DFT results

LDA (VWN) predicts that Pd7 V3 (No. 12) (non-spin-polarized) (remark: doubtful: it includes the strain energy of another functional's geometry) has an energy relative to the ferromagnetic start of -107.7 meV per V atom.